DFT results

formula, space group, case, functional, result, observed
HgCd3S2Se2, P3m1, -1% biaxial strain in the (0001) plane, PBEsol, volume 26.4 Å3/atom, -
Sn3Si, P3m1, "-3% biaxial strain in the (0001) plane, other dimensions held", PBE, strain-induced change in total energy 22.42 meV/atom; average in-plane stress (σxx + σyy)/2 (tensile > 0) -3.656 GPa, -
PbCdTe2, R-3m, -, PBEsol, second-order elastic constant C44 25.31 GPa; Poisson's ratio (Voigt–Reuss–Hill average) 0.323; longitudinal acoustic velocity (polycrystalline average) 3.111 km s⁻¹; polycrystalline transverse sound velocity 1.591 km s⁻¹; θD^el 170.6 K, -
PtAg3, Pm-3m, -, rev-vdW-DF2, volume 17.0 Å3/atom, -
PtNi2, I4/mmm, on the lattice of PtCu2, PBE, Drude plasma frequency for light polarized along c 5.899 eV; direction-averaged ρλ 5.758 10⁻¹⁶ Ω m²; ρλ perpendicular to the c-axis 5.311 10⁻¹⁶ Ω m²; (ρλ)_c 6.924 10⁻¹⁶ Ω m², -
HfNb4C2N3, R3m, at 16 GPa, PBE, density of states within about 0.2 eV of the Fermi energy 0.308 states/eV per atom, -
HfZrGe2O8, I-4, -3% uniaxial strain along [001], PBEsol, volume 10.2 Å3/atom, -
CsCl-type NiGa, -, -, PBE, density of states within about 0.2 eV of the Fermi energy 0.448 states/eV per atom; ⟨vF⟩ 7.107 10⁵ m/s; direction-averaged Drude plasma frequency 7.047 eV; direction-averaged ρλ 7.247 10⁻¹⁶ Ω m², -
BaCaSn2O6, Fm-3m, -, PBE, theoretical band-gap energy 1.29 eV, -
cubic lead zirconate, Pm-3m, -, PBE+U, shear modulus (VRH average) 77.54 GPa; Hill-averaged Young's modulus 199.5 GPa; second-order elastic constant C11 292.3 GPa; second-order elastic constant C12 87.69 GPa; second-order elastic constant C44 64.33 GPa, "C11 = 180.3 GPa (cubic perovskite, single crystal, paraelectric phase, softened close to the antiferroelectric transition temperature, Brillouin light scattering), C44 = 71.3 GPa (cubic perovskite, single crystal, paraelectric phase, about 151 K above the antiferroelectric transition, Brillouin light scattering)"
ScSbO4, I-4, -, PBE, theoretical minimum direct band gap 3.701 eV, -
KLiTa2O6, R3, -, PBE, theoretical band-gap energy 2.83 eV, -